Simulation summary

compound & system & functional & remark & result \\
\hline
B_Ta substitutional defect in amorphous TaN & arithmetic mean over sites & RPBE on r2SCAN geometries & not checked against measurements; a learned potential made the glass & substitutional formation energy referenced to bulk B and bulk Ta 1.38 eV \\
2H-WSe2 (P63/mmc) with Nb on 4.17% of the W sites (6.7×10²⁰ cm⁻³) & bulk layered crystal, periodic array of neutral dopants, at the undoped r2SCAN+rVV10 lattice, no spin-orbit coupling & TASK on r2SCAN+rVV10 geometries & not checked against measurements & doping-induced valence band edge shift (aligned at the host cores) 0.078 eV; remaining spectral weight at the top of the valence band 97 %; atom-projected weight of Nb at the valence band edge E$_{V}$ 4.3 %; host-core-aligned shift of the conduction band minimum (CBM) with doping 0.030 eV; conduction-band-edge spectral weight after doping 98 %; Nb contribution to the conduction band minimum 0.7 % \\
α-cristobalite SiO2(101) with 2.4 OSiMe3 and 2.4 OH per nm² & surface C atom (bonded to 3 H, and to N of the adsorbate; 5.4 Å above the adsorbate-free surface's top heavy atom) beside reacted Sn(NMe2)4 (split into C4H12N2Sn (with no bond to the surface), C2H6N (on Si) and C3H9N (with CH3 from the slab, with no bond to the surface)), coverage 0.61 per nm² & HSE06 ΔSCF on r2SCAN+rVV10 geometries & its lab check passed, but had no case like this; one of several forms of this termination; other products may be lower & C 1s XPS binding energy referred to the vacuum level of the surface before adsorption and calibrated to a single measured peak 290.81 eV \\
surface reaction CH$_{3}$OH* + O* ⟶ CH$_{3}$O* + OH* on the Mo(110) slab & - & RPBE//rev-vdW-DF2 & a lower minimum lies just before the saddle & activation energy relative to the separately adsorbed reactants 0.40 eV \\